Calculated properties

| Compound | Space group | System | Theory | Remark | Result |
|---|---|---|---|---|---|
| third intermediate in the aqueous cleavage of the Si-N bond of Si(OSiH3)(NH2)2-NHSiH3 (a cluster model of silicon oxynitride) by HF2⁻ with NH4⁺ | - | 3 further explicit waters, etchant at 1 mol/L, its parts already together, associative path; at this point: adduct | B3LYP-D4/C-PCM | - | Si–N distance to the leaving group 1.804 angstrom |
| Si-I | - | complex formed by substitutional zinc and substitutional tin (Zn$_\text{Si}$–Sn$_\text{Si}$), total magnetic moment 1 μB for q = -1 and 0 μB for q = -2 | DD-r2SCAN | from an extrapolated curve; such barriers missed their lab check, and real ones can be far lower | hole capture barrier E$_{b}$ (classical, CCD, initial charge state q = -2) 1.67 eV |
| cubic NiSi$_{2}$ (nickel silicide) | Fm$\bar{3}$m | tantalum substituting for silicon (Ta$_\text{Si}$), rich limits from the elemental reference phases or the onset of spontaneous vacancy formation, neglecting secondary compound phases | r²SCAN | not checked against measurements | solution energy of Ta under Ni-rich conditions, relative to bulk Ta 0.64 eV; solution energy of Ta under Si-rich conditions, relative to bulk Ta 0.81 eV |
| m-HfO$_{2}$ | - | complex formed by an interstitial hydrogen atom and yttrium substituting for hafnium (H$_\text{i}$–Y$_\text{Hf}$), total spin moment of 1 μB in the -1 charge state and 0 μB in the -2 charge state, with a metastable structure in the -1 charge state | r²SCAN | one charge is never the lowest (negative U); the pair isn't bound at some charges; this method missed its lab check | (-1/-2) double acceptor level above the valence band 2.11 eV; (-1/-2) double acceptor level below the conduction band 2.48 eV |
| ZrO$_{2}$ (polar orthorhombic, No. 29) doped with Sc on 6.25% of cation sites and Cl on 3.12% of anion sites | - | stress-free, one Zr$_{30}$Sc$_{2}$O$_{62}$Cl$_{2}$ SQS, homogeneous ferroelectric reversal, oxygen shifting across the cation planes via the Pbcm phase | r²SCAN | the same calculation in r2SCAN+rVV10 missed its lab check; real films switch at far lower fields | homogeneous-switching coercive field from the path's steepest slope, forward 12.9 MV/cm; ideal coercive field from the steepest point of the switching energy profile, backward 12.4 MV/cm |
| α-Al$_{2}$O$_{3}$ | - | complex formed by gallium substituting for aluminum and gallium substituting for aluminum (Ga$_\text{Al}$–Ga$_\text{Al}$), charge +1, spin 1/2, about C1 symmetry, nucleus: Al with 6 O at 1.82 to 1.99 Å, 1.86 Å from the atom with the most spin | PBEsol on HSE06 geometries | the isotropic part lacks core polarization | isotropic component of the aluminum-27 hyperfine interaction -16.6 MHz; ²⁷Al anisotropic hyperfine constant b (A∥ = a + 2b) 0.44 MHz |
| CdTe | F-43m | in biaxial tension in (111), equal strains in the plane, free along its normal | GGA-PBEsol | not checked against measurements; in r2SCAN an instability sets in before the peak | theoretical strength σ$_{th}$ under biaxial loading (first maximum of true stress vs. strain) 6.87 GPa; biaxial engineering strain at peak stress 20 % |
| rutile TiO2 | P42/mnm | Ru on Ti's site, charge +1, spin 3/2, about D2h symmetry, nucleus: Ti with 6 O at 1.93 to 2.02 Å, 3.59 Å from the atom with the most spin, mean of 4 alike | PBEsol on HSE06 geometries | hardly checked against measurements for such a metal | isotropic hyperfine parameter a for ⁴⁷Ti -0.96 MHz; dipolar hyperfine constant T for ⁴⁷Ti (A∥ = a$_{iso}$ + 2T) -0.20 MHz |
| the reaction cyclo[CCCCCHCH]* → CCCHCHCC* on Si/Ti-terminated Ti5Si3(0001) | - | - | harmonic transition-state theory on r2SCAN+rVV10//rev-vdW-DF2 | the same calculation in rev-vdW-DF2 missed its lab check on barriers; run without spin, with rev-vdW-DF2's change with spin added; the program warned about an electronic state | log10 of the forward rate constant in s⁻¹ at 200 °C 2.0; log10 of the forward rate constant in s⁻¹ at 300 °C 4.1; log10 of the forward rate constant in s⁻¹ at 400 °C 5.6; common logarithm of the rate constant of the back reaction in s⁻¹ at 300 °C -1.8 |
| thermal ALD of Cu on Cu(111) from [Cu(iPr-amd)]2, then O2, then H2 | - | doses: 10 Pa for 2 s then 100 Pa for 10 s then 100 Pa for 10 s, with 5 s purges, iPr-amd: N,N'-diisopropylacetamidinate | a mean-field microkinetic model on r2SCAN+rVV10//rev-vdW-DF2 (worse than guessing on published processes) | this model missed its lab check; the precursor already loosens a ligand as it lands; the model has no sink for the precursor's carbon, so any that stays limits growth; saturation is unsure, as dense layers rebuild the surface; no growth of Cu, with solid CuO favoured; that may be false, as this functional puts deposition too far uphill | net Cu deposition per ALD cycle at 100 °C 0.00 atoms/nm² |
| InGaZnO$_{4}$ in a low-density amorphous state at 5.53 g/cm³ | - | O atom (neighbours Ga at 1.81 Å (which has 4 O), In at 2.11 Å (6 O), In at 2.34 Å (5 O); 3.36 Å from the defect) at an O vacancy (charge +2; the missing O was bonded to 1 Ga and 2 Zn; nearest metals Zn at 2.3 Å, Ga at 2.3 Å, Ga at 3.0 Å, Zn at 3.2 Å and Ga at 3.8 Å), broadened by 1 eV, energy scale aligned to the experimental peak of ZnO | LAK with a full core hole on r2SCAN geometries | such values missed their lab check; a learned potential made the glass; includes a lasting rearrangement of the glass | E$_{onset}$ (O K-edge, σ = 0.25 Mb) 531.47 eV; intensity-weighted mean energy of the O K-edge absorption (528–548 eV) 538.29 eV; location of the 1st of 3 maxima in the O K-edge absorption cross-section 533.1 eV; O K-edge photoabsorption peak location (no. 2 of 3) 536.1 eV; E$_{peak}$ (O K-edge absorption, peak 3 of 3) 543.7 eV |
| acidic Si–Ge hydrolysis (cluster: Si(OH)$_{3}$-GeH$_{3}$, model for: SiGe, etchant: aq. H$_{3}$O⁺) | - | associative pathway, 3 additional explicit waters, etchant concentration 1 mol/L | ωB97M-V/SMD//B3LYP-D4 | this method missed its lab check; probably too high, as the hydronium must stay beside the bond; ωB97M-V's barriers for Ge and SiGe are far above those from measured etch rates | maximum Gibbs energy rise from the reactants or any minimum to a later transition state at 25 °C 124.5 kJ/mol; log10 of the Eyring rate constant per bond (s⁻¹) at 25 °C and 1 M etchant -9.0; base-10 logarithm of the second-order rate constant per bond in L/(mol·s) from the Eyring equation at 25 °C and infinite dilution -9.0 |
| bare monoclinic ZrO2(-111) | - | surface O atom (bonded to 2 Zr, and to C of the adsorbate; level with the adsorbate-free surface's top heavy atom) beside intact adsorbed dicobalt hexacarbonyl tert-butylacetylene, coverage 0.75 per nm² | r2SCAN+rVV10 | at best metastable, as a reacted form is lower | minimum O–Zr bond length 2.13 angstrom; longest O–Zr bond length 2.30 angstrom; O–C bond length to the adsorbate 1.32 angstrom |
| reaction of adsorbed WF$_{6}$ with adsorbed AlH$_{3}$ to form adsorbed WF$_{5}$ and AlH$_{3}$F on W(110) | - | - | optB88-vdW//rev-vdW-DF2 | the same calculation in rev-vdW-DF2 missed its lab check; an adsorbed state has a lower form, perhaps behind a barrier; the path may rise further; only an estimate, as no saddle converged | energy barrier measured from the isolated adsorbed reactants 0.21 eV |
| Si$_{0.5}$Ge$_{0.5}$(100)-(2×1), with one Cl on each dimer atom | - | etch step (*Ge)SiCl3 + Cl(g) → *Ge• + SiCl4(g) (Cl• breaking the last Si-Ge back bond, from the Si side; once the site has reacted with 2 Cl2), at a site where one Si atom starts bonded to Cl at 2.07, Cl at 2.07, Cl at 2.09, Cl at 2.68, Ge at 2.55 Å, 1.22 nm² cell | transition-state theory on RPBE//r2SCAN+rVV10 | r2SCAN+rVV10 missed its lab check on barriers; includes the strain of a crowded layer; one random arrangement of the alloy; semilocal DFT tends to lower or remove radicals' barriers | log10 of the rate coefficient in s⁻¹ for crossing the activation barrier from the adsorbed state, 25 °C 4.8; log10 of the rate coefficient in s⁻¹ for crossing the activation barrier from the adsorbed state, 250 °C 8.1 |
| α-cristobalite SiO2(101) with 4.9 single silanols per nm² | - | O atom (in C4H10O2Sb; bonded to C and Sb; accepting an H bond from O) of the adsorbed product of the step O-H* + Sb(OEt)3 → O-Sb(OEt)2* + EtOH, coverage 0.61 per nm² | r2SCAN ΔSCF on r2SCAN+rVV10 geometries | its lab check passed, but had no case like this; the product may have lower forms | O 1s CLS in the initial-state approximation, relative to the substrate peak -0.10 eV |